Computed values

kagome FeGe, under uniaxial strain of +1.6% in the [112̄0] direction; DFT (r2SCAN) (remark: doubtful); ΔE vs. the undeformed cell 2.365 meV per atom; uniaxial tensile stress (negative in compression) 3.141 GPa
strontium oxide (SrO₂) (space group I4/mmm, no. 139), under uniaxial strain of +1% in the [100] direction; DFT (LDA); ΔE vs. the undeformed cell 0.649 meV per atom; uniaxial tensile stress (negative in compression) 1.568 GPa
lithium niobium fluoride (LiNbF₆) (space group R3̄, no. 148); SevenNet-l3i5 (machine-learned potential) (remark: doubtful); average volume per atom 16 Å³ per atom
intermetallic TiNbCu₄Al₂ (space group P4/mmm, no. 123), (001) in-plane biaxial strain of +2%, no out-of-plane cell relaxation; DFT (PBEsol) (remark: doubtful); ΔE vs. the undeformed cell 9.446 meV per atom
O₃Se (space group P4̄2₁c, no. 114), at 2 GPa; r2SCAN+D3(BJ); effective mass of electrons 0.59 m_e
magnesium molybdenum tungsten nitride (Mg₄Mo₃WN₈) (space group Imm2, no. 44); evGW0@r2SCAN; computed min. direct gap 2.303 eV
Bi₃Ga₄P (space group R3m, no. 160); MS0; mean density of states in a window of roughly ±0.2 eV centred on EF 0.106 states/eV per atom
Lu2IrCo (space group P4/mmm), at 10 GPa; DFT (r2SCAN); a-axis lattice constant 4.587 Å; lattice parameter c 3.245 Å; ρ 14.62 g/cm3; mean distance to the closest neighbouring atom 2.810 Å; shortest Co–neighbor distance in the first coordination shell 2.810 Å; longest Co bond length in the first coordination shell 2.810 Å